DFT results

underdense amorphous InGaZnO4 of density 5.24 g/cm³, Zn atom (bonded to 4 O; 3.73 Å from the defect) at an O vacancy (charge +2; the missing O was bonded to 1 In, 2 Ga and 1 Zn; nearest metals Ga at 1.9 Å, Ga at 2.0 Å, Zn at 2.1 Å, In at 2.5 Å and Zn at 3.7 Å) by DFT-r2SCAN (remark: not checked against measurements; a learned potential made the glass; includes a lasting rearrangement of the glass; without the cell's charged background, about 0.2 eV higher per unit of positive charge; with the core hole its sign may differ) → initial-state Zn 1s core-level shift (CLS) from the mean Zn binding energy in the defect-free film 0.16 eV, Zn 1s binding energy shift in the initial-state approximation, relative to the same atom without the defect 0.33 eV